Simulation summary

Crystal & Symmetry & Case & measured & Method & Result \\
\hline
ZnAlPSe & R3m & - & - & DFT (PBEsol) & calculated smallest direct gap 1.981 eV \\
LiScSeTe & R3m & - & - & DFT (PBEsol) & calculated smallest direct gap 1.180 eV \\
MgCdZn3O5 & R3m & - & - & Hartree-Fock+SOC & calculated smallest direct gap 10.15 eV \\
Al2 As2 Bi1 Ga1 & I$\bar{4}$m2 & in the unit cell of GaAl$_{2}$As$_{2}$Sb & - & HSE06 hybrid DFT & calculated smallest direct gap 1.189 eV \\
Ag1 F2 Na1 & P6$_{3}$/mmc & - & - & HSE06 hybrid DFT & calculated smallest direct gap 3.833 eV; median of the energy distribution of optical transitions 11.91 eV \\
Al3P2Sb & I-4m2 & +1% uniaxial strain along [001] & - & SCAN0 & calculated smallest direct gap 2.716 eV \\
monoclinic AlNbO$_{4}$ & - & - & - & r2SCAN+D3(BJ)-ATM & calculated smallest direct gap 4.267 eV \\
Al1 Li1 Pd1 Ti1 & F$\bar{4}$3m & in the unit cell of LiZrPdAl & - & WC & calculated smallest direct gap 1.053 eV \\
Al3 As3 Ga1 P1 & Amm2 & (001) in-plane biaxial strain of +3%, no out-of-plane cell relaxation & - & DFT-LDA & calculated smallest direct gap 0.787 eV \\
In1 Lu1 Nb2 O8 & Cm & - & - & TPSSh & calculated smallest direct gap 5.038 eV \\
MgZn4SSe4 & R3m & - & - & HSE06 hybrid DFT & calculated smallest direct gap 2.593 eV \\
Au1 B1 Ge1 O4 & I$\bar{4}$ & in the unit cell of AgBGeO$_{4}$ & - & HSE06 hybrid DFT & calculated smallest direct gap 2.581 eV \\
rhombohedral KNbO$_{3}$ & - & (0001)-plane biaxial strain: +1% & - & HSE06 hybrid DFT & calculated smallest direct gap 4.623 eV \\
In1 N5 Sc2 Y2 & Immm & - & - & CAM-B3LYP & calculated smallest direct gap 5.117 eV \\
As1 Ga2 In1 P2 & I$\bar{4}$m2 & (001) in-plane biaxial strain of +3.6%, no out-of-plane cell relaxation & - & HSE06 hybrid DFT & calculated smallest direct gap 1.064 eV \\
cadmoselite (CdSe) & - & P = 6 GPa & CdSe (α, P63mc) at ambient pressure: band gap 1.74 eV (298 K) & HSE06@PBE & calculated smallest direct gap 1.627 eV \\